Zn22Be3S24 (P1)
functional: DFT (r2SCAN)
magnetization M: 0.00 μB per atom

HfV2C2 (R-3m)
functional: DFT (r2SCAN)
shear modulus G: 113 GPa
Young modulus: 291 GPa

PbZnO2 (P63mc)
functional: hybrid DFT (HSE06)
calculated band gap: 3.67 eV

ScRhO3 (R3c)
functional: hybrid DFT (HSE06)
calculated band gap: 3.07 eV

MnAl (P4/nmm)
functional: DFT (r2SCAN)
D_calc: 4.81 g/cm³
ΔE vs. competing phases: 169 meV per atom
energy of cohesion: 3.57 eV/atom
density of states at the Fermi energy: 0.40 per eV per atom
measured: MnAl (τ (L1_0), P4/mmm): density 5.2 g/cm³

double perovskite Sr2MgMoO6 (I4/m)
functional: DD-r2SCANH with spin-orbit coupling
DD-r2SCANH minimum direct gap minus fundamental gap: 0.02 eV

W3Te2Se4 (C2/c)
functional: r2SCAN+rVV10
D_calc: 9.19 g/cm³
ΔE vs. competing phases: 25 meV per atom
energy of cohesion: 4.98 eV/atom

NaYAgScO4 (P21/m)
functional: DFT (r2SCAN)
D_calc: 4.92 g/cm³
ΔE vs. competing phases: 37 meV per atom
energy of cohesion: 5.69 eV/atom

ZnSnP2 (R-3m)
functional: r2SCAN+rVV10
volume per atom: 22.8 Å³/atom

Pr2PtS5 (Pbam), elements: metals
functional: DFT (r2SCAN)
lowest formation energy of an A_B + B_A antisite defect pair: 3.66 eV

Ba4SrGe3 (I4/mcm)
functional: DFT-PBEsol
D_calc: 5.02 g/cm³
ΔE vs. competing phases: 22 meV per atom
density of states at the Fermi energy: 0.22 per eV per atom

CoScCrO4 (Imma)
functional: DFT (r2SCAN)
incompressibility: 178 GPa

ZrO2 (P21/m)
functional: DFT (r2SCAN)
D_calc: 5.77 g/cm³
ΔE vs. competing phases: 20 meV per atom
energy of cohesion: 7.51 eV/atom
measured: ZrO2 (monoclinic, P21/c): density 5.73 g/cm³ (free from Hf); ZrO2 (phase not stated): cohesive energy 7.6 eV per atom

TaPt5Be (P4/mmm)
functional: DFT (r2SCAN)
mean energy for a set of vacant lattice sites: 1.32 eV

TaMoAs (P4/nmm)
functional: r2SCAN+rVV10
ΔE_f: -0.33 eV/atom

Sr2NF (R-3m)
functional: DFT (r2SCAN)
D_calc: 4.59 g/cm³
ΔE vs. competing phases: -56 meV per atom
energy of cohesion: 4.39 eV/atom

NaLa2Ti6Bi10 (Fmmm), (001) surface
functional: r2SCAN+rVV10
E_vac − E_F: 3.45 eV

GaAlO3 (Pna21)
functional: hybrid DFT (HSE06)
volume per atom: 9.5 Å³/atom

SrTiN2 (P4/nmm)
functional: DFT (r2SCAN)
D_calc: 4.68 g/cm³
energy of cohesion: 5.62 eV/atom

Sr7ZnIr16O48 (Cm)
functional: DFT (r2SCAN)
incompressibility: 95 GPa

Ag2Al4AsPS4 (Pmc21), carriers: holes
functional: hybrid DFT (HSE06)
smallest principal hole effective mass (HSE06): 0.23 m0
assured m*_DOS,h (HSE06): 1.17 m0
p-type Fermi surface complexity factor calculated with the HSE06 hybrid functional: 2.8
assured hole complexity factor calculated with the HSE06 hybrid functional: 2.8
minimum vertical separation between the two highest valence bands near the VBM (HSE06): 0.04 eV

CrTa16Mo7O48 (Cm)
functional: r2SCAN+U
volume per atom: 11.9 Å³/atom

(110)-oriented RePt6Ge surface (Fm-3m)
functional: DFT (r2SCAN)
surface energy σ: 1.52 J/m^2

Bi2Se2S (Pnma)
functional: vdW-DF-cx
magnetization M: 0.00 μB per atom